Calculated properties

formula; case; functional; remark; change in ionization potential relative to the bare film (from the bulk VBM, averaged over both surfaces) [eV]
unsupported (10-10) film of hexagonal (P-3m1) La2O3, 4 cation layers thick; hkl for a 3.9 × 3.9 × 6.1 Å cell, 2×1 in-plane cell, +2 HF per face per 48 Å²; HSE06 on r2SCAN+rVV10 geometries; "not checked against measurements; the bare film is only metastable; sensitive to the arrangement of H"; 0.45
Pca2_1 HfO2 (010) slab in vacuum (6 cation layers); polar along c, each face carrying 1 NH in place of 1 O per 26 Å²; HSE06 on r2SCAN+rVV10 geometries; "not checked against measurements; the bare film is only metastable; sensitive to the arrangement of H"; -0.85
a free-standing (100) film of 6 cation layers cut from antipolar orthorhombic (Pbca) Hf0.5Zr0.5O2; indexed on a 10.0 × 5.2 × 5.1 Å cell, Hf and Zr in alternate planes, with 1 HCl taken up on each face per 27 Å² cell; HSE06 on r2SCAN+rVV10 geometries; "not checked against measurements; the bare film is only metastable; sensitive to the arrangement of H"; 0.55
t-ZrO2 (001) slab in vacuum (P42/nmc, 6 cation layers); indexed with a = 3.6 Å, b = 3.6 Å, c = 5.2 Å, 2 × (O → NH) per 26 Å² on each surface; HSE06 on r2SCAN+rVV10 geometries; "not checked against measurements; the bare film is only metastable; sensitive to the arrangement of H"; -2.05